[one-shot HSE06 on r2SCAN+rVV10 orbitals and geometries] unsupported (101) nanosheet comprising 4 cationic layers of orthorhombic Pca21-HfO2, polar axis c, with 1 × (F⁻ added on the positive face and O replaced by F on the negative face) per 36 Å² cell (remark: not checked against measurements; the k-mesh can miss a band edge): IP of the P+ surface = 7.60 eV, IP (P⁻ surface) = 8.29 eV, electron affinity of the positive polar surface = 2.22 eV, electron affinity of the negative polar surface = 2.91 eV, theoretical bandgap (counting any surface states) = 5.38 eV
[r2SCAN+rVV10] unsupported (111) nanosheet comprising 5 cationic layers of m-ZrO2 (P21/c), with 3 H2O taken up on each face per 49 Å² cell (remark: not checked against measurements; sensitive to the arrangement of H; the k-mesh can miss a band edge): ionisation potential averaged over the two faces = 6.76 eV, electron affinity χ (two-surface average) = 2.44 eV, theoretical bandgap (counting any surface states) = 4.32 eV